DFT results

Ru_C in Si₂CN₄ in Aea2 was studied in DD-RSH-CAM, where its r_min(Ru–N), charge state q = +2 equals 1.66 Å, its displacement of Ru from the lattice site in charge state +2 equals 1.06 Å, its r_min(Ru–N), charge state q = +1 equals 1.65 Å, its displacement of Ru from the lattice site in charge state +1 equals 1.02 Å, its r_min(Ru–N), charge state q = 0 equals 1.71 Å and its displacement of Ru from the lattice site in charge state 0 equals 1.12 Å.